DFT results

VASP (PBEsol with hybrid band edges) predicts that Si:Ga ([Ga] = 10^19.8 cm⁻³) grown at 680 °C has a decimal logarithm of the hole number density per cubic centimetre of 19.80 and a chemical-potential supersaturation of 0.373 eV.
DFT (r2SCAN) gives Eu2SeF2 (#139) a Wulff-averaged surface energy of 0.59 J m-2, an equilibrium crystal shape (ECS) flatness of 1.15, an equilibrium crystal shape (ECS) elongation of 1, a sphericity of the Wulff shape of 0.91 and a 5 nm particle formation energy of -3.245 eV per atom.
DFT (r2SCAN) predicts that LiCuSe (#129) has a V/N of 15.8 Å^3/atom.
DFT (PBE) gives a surface of H3CO–Si–Si(O)–H dimers strained by +1% a strain and steric energy penalty of 1.15 eV per dimer and an ionization energy EI of 4.55 eV.
r2SCAN+rVV10 gives the (110) face of PbSnTe2 (#123) a surface energy per unit area of 0.34 J m-2.
DFT (r2SCAN) gives Y3AlO6 (#36) a V/N of 13.0 Å^3/atom.
r2SCAN+rVV10 gives chalcostibite-type copper antimony diselenide a ΔEf of -0.25 eV per atom. As measured, it has a formation enthalpy of -98.5 kJ/mol (298 K, EMF).
r2SCAN-D4 predicts that Mg MOF-74 with Zn on 1 of six sites and Cl on its rings has a PH3 binding strength of 77.8 kJ mol⁻¹, a density of 1.23 g/cm³, a maximum inscribed sphere diameter of 9.55 Å and a maximum diameter of a sphere that can diffuse through of 8.1 Å.